Calculated properties

Task: estimate the r²SCAN result for aluminum molybdate (Al$_2$Mo$_3$O$_{12}$) (space group Ia$\bar{3}$d).
Answer: magnetic moment per atom 0.00 μB/atom

Q: What does r²SCAN+rVV10 give for Th2SBr2 (space group R-3m)?
A: The magnetic moment per atom is 0.00 μB/atom.

Q: What does r²SCAN+rVV10 give for PbHfN$_2$ (space group R$\bar{3}$m)?
A: The magnetic moment per atom is 0.00 μB/atom.

Q: What does r²SCAN give for Al$_4$B$_9$ (space group R$\bar{3}$m)?
A: The magnetic moment per atom is 0.00 μB/atom.

Q: What does r²SCAN give for Ba$_4$Ru$_2$O$_9$ (space group P6$_3$/mmc)?
A: The magnetic moment per atom is 0.00 μB/atom.

Q: What does r²SCAN give for CuAu-ordered CuGaS2 (space group P-4m2)?
A: The magnetic moment per atom is 0.00 μB/atom.

Q: What does r²SCAN give for Gd$_3$PS$_3$ (space group Pm$\bar{3}$m)?
A: The magnetic moment per atom is 0.00 μB/atom.

Q: What does r²SCAN give for In$_6$Se$_3$S$_4$ (space group R3)?
A: The magnetic moment per atom is 0.00 μB/atom.

Q: What does HSE06 give for Cs$_2$Si$_2$O$_3$Se$_2$ (space group P$\bar{4}$3m)?
A: The magnetic moment per atom is 0.00 μB/atom.

Q: What does r²SCAN+D4 give for CuGa(CN)4 (space group P-43m)?
A: The magnetic moment per atom is 0.00 μB/atom.

Q: What does r²SCAN give for LiMgCoNiGe$_2$ (space group Pmm2)?
A: The magnetic moment per atom is 0.00 μB/atom.

Q: What does r²SCAN give for Mg$_2$Sn(CN$_2$)N$_2$ (space group P$\bar{3}$m1)?
A: The magnetic moment per atom is 0.00 μB/atom.

Task: estimate the r²SCAN+rVV10 result for Ge3Ir2Te3 (space group R-3).
Answer: magnetic moment per atom 0.00 μB/atom

Task: estimate the r²SCAN result for TbYSe2 (space group R-3m) (remark: 4f moments left out).
Answer: magnetic moment per atom 0.00 μB/atom

Task: estimate the r²SCAN result for MoRe2B6 (space group Cmcm).
Answer: magnetic moment per atom 0.00 μB/atom

Task: estimate the r²SCAN result for AgTe3 (space group I4/mmm).
Answer: magnetic moment per atom 0.00 μB/atom

Q: What does r²SCAN+rVV10 give for Li$_2$Nb$_2$Rh$_2$TlIn (space group P$\bar{4}$m2)?
A: The magnetic moment per atom is 0.00 μB/atom.

Q: What does r²SCAN give for lithium niobite (LiNbO$_2$) (space group P6$_3$/mmc)?
A: The magnetic moment per atom is 0.00 μB/atom.

Task: estimate the r²SCAN+rVV10 result for Cu$_3$In (space group P6$_3$/mmc).
Answer: magnetic moment per atom 0.00 μB/atom

Q: What does r²SCAN+rVV10 give for CuIn$_5$Se$_8$ (space group P$\bar{4}$2m)?
A: The magnetic moment per atom is 0.00 μB/atom.

Task: estimate the r²SCAN result for Ba$_6$IrSb (space group R3) (remark: the magnetic order is undecided).
Answer: magnetic moment per atom 0.21 μB/atom

Q: What does vdW-DF3-opt2 give for SnMo$_2$O$_8$ (space group C2/m)?
A: The magnetic moment per atom is 0.00 μB/atom.

Task: estimate the r²SCAN+rVV10 result for IrPSe (space group Pca2$_1$).
Answer: magnetic moment per atom 0.00 μB/atom

Q: What does r²SCAN give for ordered Cd$_{0.5}$Zn$_{0.5}$Sb$_{0.5}$As$_{0.5}$ (space group P2$_1$/c)?
A: The magnetic moment per atom is 0.00 μB/atom.